Calculated properties

Al1 Co2 Fe2 (space group No. 166)
functional: r2SCAN
ΔE_f: -0.29 eV/atom

Pt2 Zn1 (space group No. 194)
functional: PET-OMat-S (machine-learned potential)
ΔE_f: -0.33 eV/atom

O6 Pb1 Sr1 Te1 (space group No. 149)
functional: r2SCAN+D3(BJ)
conduction-band effective mass: 0.44 mₑ

ordered In₀.₅Al₀.₅Se (space group No. 166)
functional: WC
DOS near E_F (about ±0.2 eV): 0.103 states/eV per atom

ordered Sn₀.₅Si₆.₅Pb (space group No. 111)
functional: r2SCAN
ΔE_f: 0.19 eV/atom

Ba2 N4 Ti1 Zr1 (space group No. 99)
functional: PET-MAD-S 1.6 (machine-learned potential)
cell volume per atom: 17.1 Å3/atom

Ru5 Ti3 (space group No. 123)
functional: PBEsol
DOS near E_F (about ±0.2 eV): 0.855 states/eV per atom
G_VRH: 108.4 GPa
E_Hill: 283.7 GPa
C11: 412.7 GPa
C12: 165.3 GPa
C13: 168.5 GPa

Co1 Fe5 Ga2 (space group No. 55)
functional: WC
calculated electronic band gap: 0.00 eV

Mn1 O8 Pt3 (space group No. 166)
functional: rev-vdW-DF2
strong-absorption onset (α = 10 μm⁻¹): 2.025 eV
reflectance at 589 nm: 33.83 %
RI at 589 nm: 3.679
extinction coefficient k at 589 nm: 0.589
RI at 193 nm: 1.845
extinction coefficient k at 193 nm: 1.623

Co1 Ga3 Ni2 (space group No. 123)
functional: PBEsol
cell volume per atom: 11.7 Å3/atom

Ag1 Cr1 Rh2 (space group No. 123)
functional: r2SCAN
remark: doubtful: a missing or small moment may come from starting with too little spin, or none
K_0: 198 GPa

Nb1 O4 Rb3 (space group No. 121)
functional: PBEsol
reciprocal of the direction-averaged inverse hole effective mass: 3.406 mₑ